First-principles data

| crystal | space group | case | theory | remark | result |
|---|---|---|---|---|---|
| magnesium thallium manganese fluoride (MgTl2MnF6) | Fm-3m, cubic | O on the F site, 1 in 18 | DD-RSH-CAM | doubtful | calculated largest energy gap near the Fermi level 4.366 eV |
| Al3GaBAs5 | R3m, rhombohedral | Sn on the Ga site, 1 in 4 | LDA | - | calculated largest energy gap near the Fermi level 0.352 eV; calculated E_LUMO − E_HOMO 0.000 eV |
| ordered NiGa0.8Al0.2 (101) | P4/mmm, tetragonal | 8.5 Å film | r2SCAN | - | electronic density of states near the Fermi level (within about 0.2 eV) 0.587 states/eV per atom |
| Ca2Cu3Zn | Fmmm | - | r2SCAN | - | electronic density of states near the Fermi level (within about 0.4 eV) 0.433 states/eV per atom |
| tantalum ditelluride | - | Nb on the Ta site in a sheet, 1 in 12 | PET-OMat-S (machine-learned potential) | - | substitutional energy -0.30 eV |
| ordered Mg0.5Cd0.5S0.5Se0.5 (100) | Pmn2_1, orthorhombic | 10.4 Å film | LDA | - | calculated band gap 1.97 eV |
| La2Ir2Cu intermetallic | Immm, orthorhombic | (100) surface, 4.3 Å film | PBEsol | - | γ_surf 1.16 J/m² |
| InNbO3 | - | neutral In vacancy in a sheet, 30-atom cell | r2SCAN+rVV10 | doubtful: differences from other cells or methods may come from unequal k-meshes, smearings or other settings | largest local magnetic moment (spin contribution) 0.163 μB |
| PdAg2 intermetallic | Pnma, orthorhombic | (001) surface, 18.1 Å film | HISS | doubtful | work function Φ 4.46 eV |
| iron titanium silicide (Fe4TiSi3) | P4/mmm, tetragonal | neutral missing Si atom (site 3 of 3), 32-atom cell, from the pure elements | HSE06 | doubtful: it includes the strain energy of another functional's geometry | defect formation energy 4.39 eV |
| hexagonal delafossite CuScO2 | - | W on the Sc site, 25% W | PBEsol | - | calculated E_LUMO − E_HOMO 0.000 eV |
| InB2NSb2 | Cm | - | HSE06 | - | calculated band gap 0.00 eV |